Compound, Symmetry, Case, Functional, Remark, Result
monoclinic ZrPt2S6, C2/m, -, SevenNet-l3i5+D3(BJ) (machine-learned potential), -, Hill-averaged shear modulus G_H 22.24 GPa; polycrystalline Young's modulus (Hill) 58.74 GPa; Poisson's ratio ν_H in the Hill approximation 0.321
(10-10)-oriented hexagonal Ca3AuIn3Ge2 surface, P-62m, film thickness 12.7 Å, r2SCAN, -, WF 3.18 eV
tetragonal Rh2NiInB, P4/mmm, -, LAK, "doubtful: the average over energy may be far from the value at the Fermi level itself, and can even change the other way", DOS within ~0.4 eV of E_F 0.341 states/eV per atom
orthorhombic Cu2ZnSiS4, -, "carbon substitutional on silicon, site fraction 1/4", r2SCAN, -, ΔE_sub 4.21 eV